Calculations on the gas-phase dissociative electron attachment e⁻ + MoCl3 → MoCl2⁻ + Cl with PBE0-D3(BJ)//ωB97X-D3(BJ) (remark: not checked against measurements) yield a 0 K thermochemical threshold energy of 1.57 eV. Calculations on the gas-phase reaction e + SnCl<sub>3</sub> → SnCl<sub>2</sub> + Cl⁺ + 2e with PBE0-D3(BJ)//ωB97X-D3(BJ) (remark: not checked against measurements) yield a 0 K thermochemical threshold energy of 14.88 eV. Calculations on the gas-phase dissociative electron attachment e⁻ + GaCl(NEtMe) → GaCl + NEtMe⁻ with ωB97M-V//ωB97X-D3(BJ) (remark: not checked against measurements) yield a 0 K thermochemical threshold energy of 0.16 eV. With CCSD(T)//ωB97X-D3(BJ), we obtain for the gas-phase EI fragmentation ZrO<sub>2</sub> + e⁻ → [ZrO]⁺ + O + 2e⁻ (remark: not checked against measurements) a 0 K thermochemical threshold energy of 13.31 eV. With PBE0-D3(BJ)//ωB97X-D3(BJ), we obtain for the gas-phase EI fragmentation SiOBr<sub>2</sub> + e⁻ → [SiBr<sub>2</sub>]⁺ + O + 2e⁻ (remark: not checked against measurements) a 0 K thermochemical threshold energy of 14.42 eV. Calculations on the gas-phase reaction e + (SiF<sub>3</sub>)<sub>2</sub>O → SiF<sub>3</sub>OSiF<sub>2</sub> + F⁺ + 2e (parent molecule: hexafluorodisiloxane) with B2GP-PLYP-D3(BJ)//ωB97X-D3(BJ) (remark: not checked against measurements) yield a 0 K thermochemical threshold energy of 24.33 eV. With CCSD(T)//ωB97X-D3(BJ), we obtain for the gas-phase ion-pair formation e⁻ + SbH2(NHMe) → SbH(NHMe)⁺ + H⁻ + e⁻ (remark: not checked against measurements) a 0 K thermochemical threshold energy of 8.85 eV. Calculations on the polar dissociation of an isolated MoCl(CO) molecule to Mo(CO)⁺ and Cl⁻ by electron impact with r²SCAN-D4//ωB97X-D3(BJ) (remark: not checked against measurements) yield a 0 K thermochemical threshold energy of 7.87 eV. Calculations on the gas-phase dissociative ionization e⁻ + CF3SF5 → SF4CF3 + F⁺ + 2 e⁻ (parent molecule: trifluoromethylsulfur pentafluoride) with B2GP-PLYP-D3(BJ)//ωB97X-D3(BJ) (remark: not checked against measurements) yield a 0 K thermochemical threshold energy of 21.59 eV. Calculations on the gas-phase dissociative ionization e⁻ + TiCp(NH2)2 → TiCp(NH2) + NH2⁺ + 2 e⁻ with r²SCAN-D4//ωB97X-D3(BJ) (remark: not checked against measurements) yield a 0 K thermochemical threshold energy of 14.90 eV. Calculations on the Co⁺ + O⁻ ion-pair channel in gas-phase electron–CoO collisions with r²SCAN-D4//ωB97X-D3(BJ) (remark: not checked against measurements) yield a 0 K thermochemical threshold energy of 10.99 eV. With B2GP-PLYP-D3(BJ)//ωB97X-D3(BJ), we obtain for the gas-phase dissociative ionization e⁻ + IrCp(CO)(py) → IrCp(py)⁺ (rearranged) + CO + 2 e⁻ (py: pyridine) (remark: not checked against measurements) a 0 K thermochemical threshold energy of 8.07 eV. Calculations on the gas-phase dissociative electron attachment e⁻ + HfF3(NH2) → HfF2(NH2)⁻ + F with CCSD(T)//ωB97X-D3(BJ) (remark: not checked against measurements) yield a 0 K thermochemical threshold energy of 6.00 eV. Calculations on the gas-phase dissociative electron attachment e⁻ + SiHF2I → SiF2I + H⁻ with B2GP-PLYP-D3(BJ)//ωB97X-D3(BJ) (remark: not checked against measurements) yield a 0 K thermochemical threshold energy of 3.36 eV. Calculations on the gas-phase EI fragmentation AsHCl<sub>2</sub> + e⁻ → [AsCl<sub>2</sub>]⁺ + H + 2e⁻ with r²SCAN-D4//ωB97X-D3(BJ) (remark: not checked against measurements) yield a 0 K thermochemical threshold energy of 11.32 eV. With ωB97M-V//ωB97X-D3(BJ), we obtain for the gas-phase dissociative electron attachment e⁻ + Mo(EtCp)(CO)2 → Mo(EtCp)(CO)⁻ + CO (remark: not checked against measurements; a ground state's spin is unsure) a 0 K thermochemical threshold energy of 1.28 eV.